Hf5Pt3 [P-4m2, No. 115]
functional: GGA-PBEsol
lowest zone-center optical phonon frequency (negative if imaginary): 66.54 cm-1

RbRhSe2 [R3m]
functional: GGA-PBEsol
hole effective mass (harmonic mean over directions): 1.203 m_0
VRH shear modulus G: 29.63 GPa
Hill-averaged Young's modulus: 76.00 GPa
second-order elastic constant C11: 112.2 GPa
second-order elastic constant C12: 44.60 GPa

Ca2AlF8 [C2/m, No. 12]
functional: HSE06 hybrid DFT
calculated bandgap energy: 0.00 eV

SrSnV2O8 [P-3m1], -4.5% biaxial strain in the (11-20) plane
functional: rMGGAC
calculated bandgap energy: 3.94 eV

Ni4Sn5Ge3 [P-43m, No. 215], uniaxial strain ∥ [001]: +0.8%
functional: PET-OMat-S (machine-learned potential)
volume per atom: 19.0 Å³ per atom

TiSnPtS6 [P3m1, No. 156]
functional: HSE06+D3(BJ)
volume per atom: 19.1 Å³ per atom

SnGeSe4 [C2/m, No. 12], -1.5% (100) biaxial strain
functional: DFT-LDA
volume per atom: 22.9 Å³ per atom

Pb2Sn2SeTe3 [R3m], +1% biaxial strain in the (0001) plane
functional: GGA-PBEsol
volume per atom: 31.2 Å³ per atom